Simulation summary

Gd5Sb3 (space group P6_3/mcm, hexagonal) was studied in r2SCAN+rVV10, where its bulk modulus equals 66 GPa.

Within r2SCAN+U+rVV10, CuGeO3 (space group P-1, triclinic) is found to have a largest atomic moment of 0.72 μB, a magnetisation of 0.00 T and a lead of parallel spins over the best other order of -5 meV per magnetic atom.

Sc2Mo3O12 (space group Pbcn) was studied in r2SCAN+U, where its energy of formation equals -2.6 eV/atom.

A neutral O monovacancy in Ba3In2P4O16 (space group P2_1/c, monoclinic) (μ_O at the O-rich limit) was studied in DFT-HSE06, where its defect formation energy equals 4.6 eV.

Within DFT-r2SCAN, V5C2 (space group C2/c) is found to have a bulk modulus of 264 GPa.

LaAgI4O12 (space group Cc, monoclinic) was studied in r2SCAN+rVV10, where its volume equals 16 Å³/atom.

Within r2SCAN+rVV10, CdSHBr (space group Pmn2_1, orthorhombic) is found to have a density of 4.49 g/cm³, an energy above competing phases of -15 meV/atom and a cohesive energy of 2.73 eV/atom.

Within r2SCAN+rVV10, Gd2NCl2 (space group P-3m1, trigonal) is found to have a density of 6.28 g/cm³, an energy above competing phases of -2 meV/atom, a cohesive energy of 5.45 eV/atom and a states at Fermi level of 0.24 per eV per atom.